compound  symmetry  system  theory  remark  result
γ-Nb4N3  I4/mmm  F substituting for N (site 1 of 2), 1 in 15  r²SCAN  -  density of electronic states g(E) within roughly 0.4 eV on either side of the Fermi level 0.391 states/eV per atom
AgCu$_4$  I4/mmm  -  r²SCAN+rVV10  -  density of electronic states g(E) within roughly 0.4 eV on either side of the Fermi level 0.269 states/eV per atom
Sc$_3$CoIn  P6$_3$/mmc  iron substituting for cobalt, substitution level 1/6  SCAN+rVV10  -  density of electronic states g(E) within roughly 0.4 eV on either side of the Fermi level 0.809 states/eV per atom
anti-ThCr2Si2-type La$_2$BiO$_2$  -  rhenium substituting for bismuth, substitution level 1/5  vdW-DF-cx  -  density of electronic states g(E) within roughly 0.4 eV on either side of the Fermi level 0.251 states/eV per atom; spin polarization P close to the Fermi level -41.19 %; total magnetization of the cell 3.076 μ_B; highest spin moment of any atom 2.258 μ_B
Co2Al5  P63/mmc  Ge substituting for Al (next to 10 Al and 3 Co), 1 in 20  SOGGA  -  density of electronic states g(E) within roughly 0.4 eV on either side of the Fermi level 0.288 states/eV per atom
Sc4SeTe5  C2/m  Sb substituting for Se, 1 in 4  r²SCAN  -  density of electronic states g(E) within roughly 0.4 eV on either side of the Fermi level 0.216 states/eV per atom
LaY$_2$Ir$_7$Cu$_2$  C2/m  lutetium substituting for yttrium, substitution level 1/6  r²SCAN  -  density of electronic states g(E) within roughly 0.4 eV on either side of the Fermi level 0.677 states/eV per atom
NiBiTe  Pmn2$_1$  copper substituting for nickel, substitution level 1/8  HSE  -  density of electronic states g(E) within roughly 0.4 eV on either side of the Fermi level 0.387 states/eV per atom
Pd$_5$Au$_4$Ag$_2$  P$\bar{1}$  -  N12  doubtful  density of electronic states g(E) within roughly 0.4 eV on either side of the Fermi level 0.548 states/eV per atom
Ta$_5$Mo$_2$  R$\bar{3}$m  zirconium substituting for tantalum (next to 4 Mo and 10 Ta), 20% Zr-doped  r²SCAN+SOC  -  density of electronic states g(E) within roughly 0.4 eV on either side of the Fermi level 0.959 states/eV per atom
Rb$_2$KAs  P6$_3$/mmc  neutral missing arsenic atom, 32-atom simulation cell  GGA-PBEsol  -  density of electronic states g(E) within roughly 0.4 eV on either side of the Fermi level 0.305 states/eV per atom
Nb$_4$MnFe$_3$  Im$\bar{3}$m  -  r²SCAN  -  density of electronic states g(E) within roughly 0.4 eV on either side of the Fermi level 0.773 states/eV per atom; spin polarization P close to the Fermi level 30.54 %; highest spin moment of any atom 1.838 μ_B; ΔE$_{mix}$ vs. Pm$\bar{3}$m NbMn and Pm$\bar{3}$m NbFe 10.03 meV atom⁻¹
Zr$_4$Co$_7$Ge$_6$  Im$\bar{3}$m  neutral missing zirconium atom, 34-atom simulation cell  r²SCAN  -  density of electronic states g(E) within roughly 0.4 eV on either side of the Fermi level 0.509 states/eV per atom
TiNbSi$_2$As$_2$  P4mm  molybdenum substituting for titanium, substitution level 1/4  r²SCAN  -  density of electronic states g(E) within roughly 0.4 eV on either side of the Fermi level 0.269 states/eV per atom
Ta$_3$VPt$_4$  Fmm2  -  MS0  -  density of electronic states g(E) within roughly 0.4 eV on either side of the Fermi level 0.576 states/eV per atom; spin polarization P close to the Fermi level -21.92 %; highest spin moment of any atom 1.371 μ_B
Ti$_4$VAl$_2$C$_3$  R3m  -  BEEF-vdW  -  density of electronic states g(E) within roughly 0.4 eV on either side of the Fermi level 0.423 states/eV per atom
Sr$_2$PdNi$_3$Sn$_4$  P$\bar{4}$m2  neutral missing strontium atom, 30-atom simulation cell  AM05  -  density of electronic states g(E) within roughly 0.4 eV on either side of the Fermi level 0.644 states/eV per atom
V3Cr5  Im-3m  -  r²SCAN+rVV10  -  density of electronic states g(E) within roughly 0.4 eV on either side of the Fermi level 0.763 states/eV per atom
A15 V$_3$Sn  Pm$\bar{3}$n  molybdenum substituting for vanadium, 4.17% Mo-doped  AM05  -  density of electronic states g(E) within roughly 0.4 eV on either side of the Fermi level 1.328 states/eV per atom
V$_5$Al$_3$  C2/m  tungsten substituting for vanadium (next to 4 Al and 8 V), substitution level 1/20  r²SCAN  -  density of electronic states g(E) within roughly 0.4 eV on either side of the Fermi level 0.772 states/eV per atom
Hf2Se3Te  P3m1  neutral Hf vacancy (site 3 of 4), 36-atom cell  r²SCAN+D3(BJ)  -  density of electronic states g(E) within roughly 0.4 eV on either side of the Fermi level 0.099 states/eV per atom
Pd$_2$InS$_3$  P$\bar{3}$m1  -  r²SCAN+SOC  -  density of electronic states g(E) within roughly 0.4 eV on either side of the Fermi level 0.426 states/eV per atom
MgPt$_2$Ga  P6$_3$/mmc  neutral magnesium antisite on the gallium site, 32-atom simulation cell  r²SCAN  -  density of electronic states g(E) within roughly 0.4 eV on either side of the Fermi level 0.368 states/eV per atom
TiCr2  Fd-3m  Zr substituting for Cr, 1 in 16  r²SCAN  -  density of electronic states g(E) within roughly 0.4 eV on either side of the Fermi level 0.727 states/eV per atom
Ta$_4$FeZn  P4/mcc  -  HSE12s  -  density of electronic states g(E) within roughly 0.4 eV on either side of the Fermi level 0.749 states/eV per atom
TiPtAu  I4mm  -  GGA-PBEsol  -  density of electronic states g(E) within roughly 0.4 eV on either side of the Fermi level 0.469 states/eV per atom
HfTi$_5$C$_3$N$_3$  P4mm  neutral missing hafnium atom, 48-atom simulation cell  GGA-PBEsol  -  density of electronic states g(E) within roughly 0.4 eV on either side of the Fermi level 0.286 states/eV per atom
Zr$_4$InN$_3$  P6$_3$/mmc  carbon substituting for nitrogen (site 2 of 2), substitution level 1/18  GGA-PBEsol  -  density of electronic states g(E) within roughly 0.4 eV on either side of the Fermi level 0.273 states/eV per atom
Sc$_2$Nb$_3$Ge$_3$  Amm2  antimony substituting for germanium (site 2 of 4), substitution level 1/12  GGA-PBEsol  -  density of electronic states g(E) within roughly 0.4 eV on either side of the Fermi level 0.546 states/eV per atom
TiSn$_2$S$_2$Te$_4$  C2/m  -  r²SCAN-L  -  density of electronic states g(E) within roughly 0.4 eV on either side of the Fermi level 0.372 states/eV per atom
Ca$_2$Cu$_4$GeAs$_3$  P$\bar{4}$m2  neutral arsenic antisite on the copper site (site 1 of 3), 30-atom simulation cell  r²SCAN+D3(BJ)  -  density of electronic states g(E) within roughly 0.4 eV on either side of the Fermi level 0.213 states/eV per atom
BaCa$_2$LaNi  P4/mmm  neutral lanthanum antisite on the barium site, 30-atom simulation cell  HSE  -  density of electronic states g(E) within roughly 0.4 eV on either side of the Fermi level 0.722 states/eV per atom